Simulation summary

When Mg3HgTe4 (P-43m) is calculated with r²SCAN+rVV10, the magnetic moment is 0.0 μB/atom.